Q: What does PET-OMAD-S (machine-learned potential) give for TiHf2C2 (R-3m)?
A: The shear modulus (VRH average) is 80.22 GPa, the Hill Young's modulus EH is 206.1 GPa, the C11 is 338.7 GPa, the C12 is 90.76 GPa, the C13 is 64.05 GPa and the C33 is 323.6 GPa.

Q: What does MACE-MPA-0 (machine-learned potential) give for Ga6Cu2YLa (Amm2)?
A: The shear modulus (VRH average) is 41.28 GPa, the Hill Young's modulus EH is 104.8 GPa, the ν_VRH is 0.269, the polycrystalline longitudinal sound velocity is 4.376 km s⁻¹, the transverse elastic wave velocity in the polycrystal is 2.460 km s⁻¹ and the ΘD (elastic) is 306.4 K.

Q: What does SevenNet-l3i5 (machine-learned potential) give for CdK2FCl3 (Immm)?
A: The shear modulus (VRH average) is 10.51 GPa, the Hill Young's modulus EH is 27.60 GPa, the highest Γ-point phonon frequency of the simulation cell is 359.9 cm⁻¹, the ν_VRH is 0.313, the polycrystalline longitudinal sound velocity is 3.758 km s⁻¹ and the transverse elastic wave velocity in the polycrystal is 1.961 km s⁻¹.

Q: What does MACE-MPA-0 (machine-learned potential) give for AlCu2Nb (P4mm)?
A: The shear modulus (VRH average) is 62.62 GPa, the Hill Young's modulus EH is 165.4 GPa, the C11 is 202.4 GPa, the C12 is 133.9 GPa, the C13 is 132.4 GPa and the C33 is 182.4 GPa.

Q: What does DFT-PBEsol give for Ca2Sr2SiGeO8 (C2)?
A: The shear modulus (VRH average) is 36.57 GPa, the Hill Young's modulus EH is 97.04 GPa, the highest Γ-point phonon frequency of the simulation cell is 873.5 cm⁻¹, the mixing energy relative to Sr4SiGeO8 and Ca4SiGeO8 in the F222 structure is -0.872 meV/atom, the ν_VRH is 0.327 and the polycrystalline longitudinal sound velocity is 5.940 km s⁻¹.

Q: What does PET-MAD-S 1.6 (machine-learned potential) give for VTa4NbC6 (P3m1)?
A: The shear modulus (VRH average) is 147.1 GPa, the Hill Young's modulus EH is 367.3 GPa, the C11 is 427.6 GPa, the C12 is 128.1 GPa, the C13 is 172.3 GPa and the C33 is 388.5 GPa.

Task: estimate the PET-OMAD-S (machine-learned potential) result for MgTi3N (Pm-3m).
Answer: shear modulus (VRH average) 63.90 GPa, Hill Young's modulus EH 166.4 GPa, C11 214.8 GPa, C12 103.0 GPa, C44 69.87 GPa and ν_VRH 0.302

Task: estimate the MACE-MPA-0 (machine-learned potential) result for Ti2NP (R3m).
Answer: shear modulus (VRH average) 112.3 GPa, Hill Young's modulus EH 286.6 GPa, C11 322.4 GPa, C12 134.8 GPa, C13 162.4 GPa and C33 365.6 GPa

Task: estimate the MACE-MPA-0 (machine-learned potential) result for NbAlPbSrO6 (F-43m).
Answer: shear modulus (VRH average) 87.62 GPa, Hill Young's modulus EH 222.6 GPa, highest Γ-point phonon frequency of the simulation cell 766.0 cm⁻¹, ν_VRH 0.270, polycrystalline longitudinal sound velocity 6.388 km s⁻¹ and transverse elastic wave velocity in the polycrystal 3.584 km s⁻¹

Task: estimate the PET-MAD-S 1.6 (machine-learned potential) result for MgRaSbH (P3m1).
Answer: shear modulus (VRH average) 18.06 GPa, Hill Young's modulus EH 46.12 GPa, C11 69.17 GPa, C12 25.68 GPa, C13 22.43 GPa and C33 41.60 GPa

Q: What does PET-OMat-S (machine-learned potential) give for MgCd4S4Se (R3m)?
A: The shear modulus (VRH average) is 17.46 GPa, the Hill Young's modulus EH is 47.06 GPa, the C11 is 79.48 GPa, the C12 is 39.53 GPa, the C13 is 34.62 GPa and the C33 is 86.27 GPa.

When CuGe2P3 (sphalerite, F-43m) is measured, the Debye temperature is 710 K (calorimetric, high-temperature limit, approximate, from heat capacity at 180-550 K, heat flow calorimetry).
Task: estimate the PET-OMAD-S (machine-learned potential) result for CuGe2P3 (Imm2).
Answer: shear modulus (VRH average) 40.63 GPa, Hill Young's modulus EH 105.5 GPa, ν_VRH 0.298, polycrystalline longitudinal sound velocity 5.666 km s⁻¹, transverse elastic wave velocity in the polycrystal 3.037 km s⁻¹ and ΘD (elastic) 378.7 K

Q: What does MACE-MPA-0 (machine-learned potential) give for CaMgGe2Al (I-4m2)?
A: The shear modulus (VRH average) is 9.10 GPa, the Hill Young's modulus EH is 25.69 GPa, the C11 is 87.12 GPa, the C12 is 26.67 GPa, the C13 is 32.14 GPa and the C33 is 81.49 GPa.

Q: What does PET-OMat-S (machine-learned potential) give for PdNiCo4Fe6 (C2/m)?
A: The shear modulus (VRH average) is 51.58 GPa, the Hill Young's modulus EH is 140.4 GPa, the highest Γ-point phonon frequency of the simulation cell is 298.5 cm⁻¹, the ν_VRH is 0.361, the polycrystalline longitudinal sound velocity is 5.280 km s⁻¹ and the transverse elastic wave velocity in the polycrystal is 2.459 km s⁻¹.

Task: estimate the PET-OMAD-S (machine-learned potential) result for SnZnRh (F-43m).
Answer: shear modulus (VRH average) 18.76 GPa, Hill Young's modulus EH 53.27 GPa, C11 132.4 GPa, C12 99.42 GPa, C44 20.47 GPa and ν_VRH 0.420

Q: What does PET-MAD-S 1.6 (machine-learned potential) give for AlZnCa (P-62m)?
A: The shear modulus (VRH average) is 36.31 GPa, the Hill Young's modulus EH is 89.56 GPa, the C11 is 95.92 GPa, the C12 is 28.34 GPa, the C13 is 41.16 GPa and the C33 is 90.96 GPa.

Task: estimate the DFT-PBEsol result for Al2S3 (Imm2).
Answer: shear modulus (VRH average) 21.67 GPa, Hill Young's modulus EH 53.39 GPa, ν_VRH 0.232, polycrystalline longitudinal sound velocity 5.148 km s⁻¹ and transverse elastic wave velocity in the polycrystal 3.042 km s⁻¹

Q: What does PET-OMat-S (machine-learned potential) give for Ga2AlNAs2 (Cm)?
A: The shear modulus (VRH average) is 50.11 GPa, the Hill Young's modulus EH is 124.5 GPa, the ν_VRH is 0.243, the polycrystalline longitudinal sound velocity is 5.514 km s⁻¹, the transverse elastic wave velocity in the polycrystal is 3.214 km s⁻¹ and the ΘD (elastic) is 398.9 K.

Task: estimate the PET-OMat-S (machine-learned potential) result for InAu2 (Fd-3m).
Answer: shear modulus (VRH average) 12.50 GPa, Hill Young's modulus EH 35.78 GPa, C11 91.68 GPa, C12 83.95 GPa, C44 25.94 GPa and ν_VRH 0.431

Task: estimate the MACE-MPA-0 (machine-learned potential) result for InRhIrTi (I-4m2).
Answer: shear modulus (VRH average) 79.09 GPa, Hill Young's modulus EH 209.2 GPa, C11 258.6 GPa, C12 157.2 GPa, C13 162.5 GPa and C33 289.5 GPa

Q: What does Stillinger-Weber (force field) give for Zn8SeTe7 (P-42m)?
A: The shear modulus (VRH average) is 22.45 GPa, the Hill Young's modulus EH is 59.56 GPa, the C11 is 81.09 GPa, the C12 is 44.42 GPa, the C13 is 45.35 GPa and the C33 is 81.58 GPa.

Q: What does N12 give for GaTlCu2Se4 (I-42m)?
A: The shear modulus (VRH average) is 23.92 GPa, the Hill Young's modulus EH is 62.95 GPa, the C11 is 77.11 GPa, the C12 is 46.62 GPa, the C13 is 47.80 GPa and the C33 is 74.88 GPa.

Task: estimate the DFT-PBEsol result for MgGeP2O8 (C2/m).
Answer: shear modulus (VRH average) 71.35 GPa, Hill Young's modulus EH 170.4 GPa, ν_VRH 0.194, polycrystalline longitudinal sound velocity 7.073 km s⁻¹ and transverse elastic wave velocity in the polycrystal 4.357 km s⁻¹

Task: estimate the PET-MAD-S 1.6 (machine-learned potential) result for RuW2Ti (Immm).
Answer: shear modulus (VRH average) 109.5 GPa, Hill Young's modulus EH 281.1 GPa, ν_VRH 0.284, polycrystalline longitudinal sound velocity 5.102 km s⁻¹, transverse elastic wave velocity in the polycrystal 2.803 km s⁻¹ and ΘD (elastic) 374.0 K

Task: estimate the PET-OMat-S+D3(BJ) (machine-learned potential) result for Sn4HfS6Se4 (P3m1).
Answer: shear modulus (VRH average) 22.66 GPa, Hill Young's modulus EH 56.74 GPa, C11 123.7 GPa, C12 34.70 GPa, C13 16.02 GPa and C33 34.21 GPa

Task: estimate the DFT-PBEsol result for PbZn4GeO8 (F-43m).
Answer: shear modulus (VRH average) 42.94 GPa, Hill Young's modulus EH 118.3 GPa, C11 196.4 GPa, C12 144.0 GPa, C44 59.76 GPa and ν_VRH 0.378

Task: estimate the PET-OMAD-S (machine-learned potential) result for GaTaO4 (F-43m).
Answer: shear modulus (VRH average) 17.03 GPa, Hill Young's modulus EH 48.18 GPa, C11 107.5 GPa, C12 86.87 GPa, C44 23.82 GPa and ν_VRH 0.414

Task: estimate the PET-MAD-S 1.6 (machine-learned potential) result for GaCsPH (P3m1).
Answer: shear modulus (VRH average) 22.55 GPa, Hill Young's modulus EH 56.74 GPa, C11 83.79 GPa, C12 19.16 GPa, C13 28.09 GPa and C33 44.80 GPa

Task: estimate the DFT-PBEsol result for Mo2AlInO8 (P-3m1).
Answer: shear modulus (VRH average) 25.52 GPa, Hill Young's modulus EH 64.32 GPa, C11 129.4 GPa, C12 59.98 GPa and C13 20.44 GPa

Q: What does Stillinger-Weber (force field) give for HgCd7S8 (P3m1)?
A: The shear modulus (VRH average) is 39.11 GPa, the Hill Young's modulus EH is 96.93 GPa, the C11 is 116.4 GPa, the C12 is 36.56 GPa, the C13 is 32.62 GPa and the C33 is 121.2 GPa.

Task: estimate the DFT (LDA) result for AlPSnS (P3m1).
Answer: shear modulus (VRH average) 21.42 GPa, Hill Young's modulus EH 53.14 GPa, C11 112.0 GPa, C12 29.28 GPa and C13 18.82 GPa

Q: What does MACE-MPA-0 (machine-learned potential) give for GaZr4N3 (Pm-3m)?
A: The shear modulus (VRH average) is 111.7 GPa, the Hill Young's modulus EH is 277.1 GPa, the C11 is 393.4 GPa, the C12 is 70.79 GPa, the C44 is 86.97 GPa and the ν_VRH is 0.241.